At the GGA-PBEsol level, the band of the Si-O stretch of OH bonded to Si (mixed with the Si-O stretch of O bonded to Hf and Si; the higher in wavenumber of 2 such; one mode per cell) at the reacting site after the step O-H* + O-HfI3* → (O)2HfI2* + HI (earlier: HfI4 binds at O-H and loses I as HI) on amorphous SiO2 with 4.1 OH per nm² (1.5 nm² cell) (remark: not checked against measurements; one small patch, and a learned potential made the glass; the product may have lower forms) shows a per-cell infrared absorption intensity for light polarized normal to the surface of 49 km/mol.
According to GGA-PBEsol, the band of the symmetric Mo-C stretch of CH3 bonded to three Mo (one mode per cell) at the reacting site after the step AlMe2(OiPr) → AlMe(OiPr)* + Me* on uncovered (110) face of molybdenum (1.1 nm² cell) (remark: not checked against measurements; the product may have lower forms) has a per-cell infrared absorption intensity for light polarized normal to the surface of 0.1 km/mol.
At the r2SCAN+rVV10 level, the band of the O-H stretch of OH bonded to Ga and In (one mode per cell) at the reacting site before the step O-H* + ZnEt2 → O-ZnEt* + C2H6 on amorphous InGaZnO₄ surface with 6.9 OH groups per nm² (1.2 nm² cell) (remark: not checked against measurements; one small patch, and a learned potential made the glass) shows a per-cell infrared absorption intensity for light polarized normal to the surface of 30 km/mol.
According to r2SCAN+rVV10, the band of the Mo-Cl stretch of Cl bonded to Mo (mixed with the torsion of OH bonded to Si; skeletal bend at Mo bonded to Cl and three O; one mode per cell) at the reacting site after the step O-H* + MoO2Cl2 → O-MoO2Cl* + HCl on Si(111), with one OH on each top Si atom (1.2 nm² cell) (remark: not checked against measurements; an idealized termination; the product may have lower forms) has a per-cell infrared absorption intensity for light polarized normal to the surface of 19 km/mol.
At the GGA-PBEsol level, the band of the symmetric N-C stretch of CH3 bonded to N (one mode per cell) at the reacting site after the step SiMe3(NMe2) → SiMe3* + NMe2* on clean (1̄11) surface of HfO₂ in the monoclinic phase (1.3 nm² cell) (remark: not checked against measurements; the product may have lower forms) shows a per-cell infrared absorption intensity for light polarized normal to the surface of 16 km/mol.
At the r2SCAN+rVV10 level, the band of the N-H stretch of hydrogen-bonded NH bonded to two Si (one mode per cell) at the reacting site after the step O-H* + HfCl4 → O-HfCl3* + HCl on (0001)-oriented β-Si₃N₄ with 6.0 OH and 6.0 NH surface species per nm² (1.5 nm² cell) (remark: not checked against measurements; the product may have lower forms) shows a per-cell infrared absorption intensity for light polarized normal to the surface of 25 km/mol.